Computed values

Calculations on the (11-20) surface of Ta2CAl (space group R-3m, rhombohedral) (4.6 Å film) with PBE yield a DOS near EF (about ±0.2 eV) of 0.613 states/eV per atom.
Calculations on a (0001) film of Pt2Rh (about 14 Å thick ({111} on the underlying cubic axes)) with PBEsol yield a DOS near EF (about ±0.2 eV) of 2.039 states/eV per atom.
Calculations on a sheet of TaPtAs2Br2 (space group Pm) (2 layers) with PBE+D3(BJ) yield a DOS near EF (about ±0.2 eV) of 0.523 states/eV per atom.
Calculations on the (11-20) surface of 1T-PdTe2 (10.1 Å film) with PBE yield a DOS near EF (about ±0.2 eV) of 0.452 states/eV per atom.
With PBEsol, we obtain for the (010) surface of Mn2Fe2Co (space group Cm, monoclinic) (3.6 Å film) (remark: doubtful) a DOS near EF (about ±0.2 eV) of 1.206 states/eV per atom, a near-EF spin polarization of -24.27 % and a largest atomic spin magnetic moment of 3.403 μB.
With RPBE, we obtain for AuCuAl2 (space group P21/m) a DOS near EF (about ±0.2 eV) of 0.231 states/eV per atom.
With PBE, we obtain for the (0001) surface of Mn3Sn (space group P63/mmc, hexagonal) (8.5 Å film) a DOS near EF (about ±0.2 eV) of 1.090 states/eV per atom, a near-EF spin polarization of -2.87 % and a largest atomic spin magnetic moment of 2.600 μB.
With r2SCAN, we obtain for the (100) surface of ZrTi2O (space group Cmmm) (7.0 Å film) a DOS near EF (about ±0.2 eV) of 1.070 states/eV per atom.
With LDA, we obtain for RuCoAl2 (space group Fm-3m, cubic) a DOS near EF (about ±0.2 eV) of 0.582 states/eV per atom and a mean magnitude of the group velocity on the Fermi surface of 4.416 10⁵ m/s.
With PBEsol, we obtain for the (110) surface of CuZr2 (space group C2/m, monoclinic) (6.0 Å film) a DOS near EF (about ±0.2 eV) of 1.028 states/eV per atom.
Calculations on the (110) surface of FePt2Ni (space group Pmmm, orthorhombic) (6.5 Å film) with PBEsol yield a DOS near EF (about ±0.2 eV) of 1.083 states/eV per atom, a near-EF spin polarization of -53.57 % and a largest atomic spin magnetic moment of 3.090 μB.
Calculations on a 2D sheet of NbSe2 (space group P63/mmc, hexagonal) (4 layers) with LDA (VWN) yield a DOS near EF (about ±0.2 eV) of 0.910 states/eV per atom.
Calculations on the (010) surface of marcasite FeTe2 (12.3 Å film) with PBE (remark: doubtful) yield a DOS near EF (about ±0.2 eV) of 0.662 states/eV per atom.
Calculations on the (110) surface of TiCrN2 (space group P4/mmm, tetragonal) (8.4 Å film) with LDA yield a DOS near EF (about ±0.2 eV) of 0.630 states/eV per atom, a near-EF spin polarization of 36.89 % and a largest atomic spin magnetic moment of 2.498 μB.
With r2SCAN+D3(BJ), we obtain for 2H-LaBr2 (space group P63/mmc) a DOS near EF (about ±0.2 eV) of 1.445 states/eV per atom.
Calculations on the (11-20) surface of ordered Cd0.5Zn0.5 (space group P-6m2, hexagonal) (10.2 Å film) with revPBE yield a DOS near EF (about ±0.2 eV) of 0.294 states/eV per atom.